According to r²SCAN, BaMgYWO6 (Cm) has an average Ba-site bond length (5 nearest neighbors) of 2.662 Å.